First-principles data

Calculations on an inhibitor layer of HCOOH (bound by HCOOH + NH2* → CHO2* + NH3) on a-Si₃N₄ surface bearing 4.3 NH₂ groups and 4.3 NH groups per nm² (1.16 nm² supercell) with r²SCAN+rVV10 (remark: this method missed its lab check on layers' densities and losses; one patch of a glass that a learned potential made; the slab has a lower form) yield a ΔE_rxn per added molecule, 0 → 0.9 nm⁻² of -0.73 eV, a ΔE_rxn per added molecule, 0.9 → 1.7 nm⁻² of -0.51 eV, a ΔE_rxn per added molecule, 1.7 → 2.6 nm⁻² of -0.45 eV, a ΔE_rxn per added molecule, 2.6 → 3.4 nm⁻² of -0.37 eV and a ΔE_rxn per added molecule, 3.4 → 4.3 nm⁻² of -0.38 eV.
With r²SCAN+rVV10, we obtain for a free-standing HfO₂ slab (parent phase: tetragonal P42/nmc, orientation: (001), cation layers: 2) (Miller indices refer to a 3.6 × 3.6 × 5.2 Å cell, 2 O per 25 Å² cell on each surface replaced by 2 F each) (remark: not checked against measurements; the film left that phase as it relaxed, and what it became depends on the search) a separation of cation layers 1 and 2 (layer 1 outermost, mean of the two faces) of 2.698 Å.
Calculations on CHCHCHCHCH* + O* → CHCHCHCHC* + OH* on Ru(0001) with r²SCAN+rVV10//rev-vdW-DF2 (remark: the same calculation in rev-vdW-DF2 missed its lab check) yield an activation barrier with respect to the separately adsorbed reactants of 1.52 eV.
With r²SCAN+rVV10, we obtain for the reaction MoCl5 → MoCl4* + Cl* at a full inhibitor layer of acetic acid (bound by AcOH → C2H3O2* + ½ H2; 6.8 per nm²) on bare Co(0001) slab (1.47 nm² supercell) (remark: not checked against measurements; from a constrained structure, not a true saddle; the inhibitors move aside, over an unknown barrier) an ETS relative to the separated reactants of -0.42 eV.
Calculations on an O atom (bonded to 1 In, 1 Ga and 2 Zn; 3.22 Å from the defect) at an O vacancy (charge 0; the missing O was bonded to 2 In and 2 Ga; nearest metals In at 1.6 Å, Ga at 2.0 Å, Ga at 2.4 Å, In at 2.6 Å and Zn at 2.9 Å) in InGaZnO₄ (amorphous) with HSE06 on r²SCAN geometries (remark: such values missed their lab check; a learned potential made the glass) yield a nuclear quadrupole coupling constant C_Q of ¹⁷O of 2.42 MHz.
With optB88-vdW//r²SCAN+rVV10, we obtain for the reaction Mo(cht)(CO)3 → Mo(cht)(CO)3* (between the inhibitors; Mo(cht)(CO)3 = tricarbonyl(cycloheptatriene)molybdenum) at a full inhibitor layer of trimethoxy(propyl)silane (bound by Si(nPr)(OMe)3 → SiC5H13O2* + CH2O* + ½ H2; 2.0 per nm²) on bare Mo(110) slab (1.54 nm² supercell) (remark: not checked against measurements; the inhibitors move aside, over an unknown barrier; the top may be a constrained point on the way into the layer) an ETS relative to the separated reactants of 0.33 eV and a barrier height measured from the adsorbed state of 1.26 eV.
With B2GP-PLYP-D3(BJ)//ωB97X-D3(BJ), we obtain for the gas-phase ion-pair formation e⁻ + CoCp(NH3) → CoCp⁻ + NH3⁺ + e⁻ (remark: not checked against measurements; a structure keeps a stray imaginary mode) a thermodynamic threshold energy at 0 K of 10.66 eV.
Calculations on the aqueous oxidation of the Si-H bond of Si(OH)-H on an edge of a ten-atom cage cut from silicon and capped with H, as on a (100) face (a cluster model of silicon) by HO2⁻ (3 further explicit waters, etchant at 1 mol/L, multistep oxidation) with ωB97M-V/SMD//B3LYP-D4 (remark: this method missed its lab check) yield a free energy of the pre-reaction complex with respect to the isolated reactants at 25 °C of -12.2 kJ mol⁻¹, a Gibbs free energy change at 25 °C from the separated reactants to transition state 1 (Si-O bond-forming step) of 17.5 kJ mol⁻¹, a G(adduct intermediate) − G(separated reactants) at 25 °C of -2.3 kJ mol⁻¹ and a G_rel of the product complex (25 °C, reference: infinitely separated reactants) of -451.5 kJ mol⁻¹.